Computed values

[r2SCAN meta-GGA] tetragonal Sc3TaCo4 (#123): electronic density of states near the Fermi level (within about 0.2 eV) = 0.838 states/eV per atom